r2SCAN gives Cl on O's site in amorphous In-Ga-Zn oxide (In:Ga:Zn = 1:4:1) (at an O site originally bonded to Zn at 1.96 Å, Zn at 1.98 Å, Ga at 2.02 Å, In at 2.17 Å) (remark: a learned potential made the glass; not checked against measurements; one site in one model) a Fermi level, counted upwards from the conduction band minimum, at which the ion takes two electrons and parts into a neutral O vacancy and a distant ion (charge +1) of 0.57 eV. HSE06 predicts that chlorine substituting for oxygen in amorphous InGaZnO4 with a low density of 5.53 g/cm³ (fourfold O site in the pristine host, with Ga at 1.87 Å and In at 2.11, 2.24 and 2.42 Å) (remark: a learned potential made the glass; not checked against measurements; one site in one model; includes a lasting rearrangement of the glass) has a Fermi level, counted upwards from the conduction band minimum, at which the ion takes two electrons and parts into a neutral O vacancy and a distant ion (charge +1) of 0.24 eV. HISS predicts that Cl_O in amorphous In-Ga-Zn-O (In:Ga:Zn = 1:3:2) (O site with Ga–O bonds of 1.84 and 2.01 Å and Zn–O bonds of 1.98 and 2.16 Å before substitution) (remark: a learned potential made the glass; not checked against measurements; one site in one model; a lower form of another sort isn't counted) has a Fermi level, counted upwards from the conduction band minimum, at which the ion takes two electrons and parts into a neutral O vacancy and a distant ion (charge +1) of -0.24 eV. r2SCAN gives a substitutional fluorine impurity (F_O) in an amorphous oxide of In and Ga in the atomic ratio 1:5 (3-fold O site, pre-defect distances 1.83/1.85 Å to Ga and 2.13 Å to In) (remark: a learned potential made the glass; not checked against measurements; one site in one model) a Fermi level, counted upwards from the conduction band minimum, at which the ion takes two electrons and parts into a neutral O vacancy and a distant ion (charge +1) of 0.54 eV. r2SCAN predicts that a substitutional fluorine impurity (F_O) in an amorphous oxide of In and Zn in the atomic ratio 1:2 (first shell of the O site before the defect is introduced: Zn at 1.88 Å, In at 2.03 and 2.05 Å) (remark: a learned potential made the glass; not checked against measurements; one site in one model) has a Fermi level, counted upwards from the conduction band minimum, at which the ion takes two electrons and parts into a neutral O vacancy and a distant ion (charge +1) of 0.54 eV. DD-PBE0 gives a substitutional fluorine impurity (F_O) in an amorphous oxide of In and Ga in the atomic ratio 2:1 (3-fold O site, pre-defect distances 1.92/1.94 Å to Ga and 2.06 Å to In) (remark: a learned potential made the glass; not checked against measurements; one site in one model; includes a lasting rearrangement of the glass) a Fermi level, counted upwards from the conduction band minimum, at which the ion takes two electrons and parts into a neutral O vacancy and a distant ion (charge +1) of 0.38 eV. HSE06 gives a substitutional chlorine impurity (Cl_O) in an amorphous oxide of Ga and Zn in the atomic ratio 1:1 (3-fold O site, pre-defect distances 1.83/1.88 Å to Ga and 1.99 Å to Zn) (remark: a learned potential made the glass; not checked against measurements; one site in one model; includes a lasting rearrangement of the glass) a Fermi level, counted upwards from the conduction band minimum, at which the ion takes two electrons and parts into a neutral O vacancy and a distant ion (charge +1) of 0.43 eV. HSE06 (relaxed in HSE06) predicts that a substitutional chlorine impurity (Cl_O) in an amorphous oxide of Ga and Zn in the atomic ratio 5:1 (in place of an O atom that was bonded to two Ga (1.90, 1.92 Å) and two Zn (2.01, 2.12 Å)) (remark: a learned potential made the glass; not checked against measurements; one site in one model) has a Fermi level, counted upwards from the conduction band minimum, at which the ion takes two electrons and parts into a neutral O vacancy and a distant ion (charge +1) of -0.28 eV.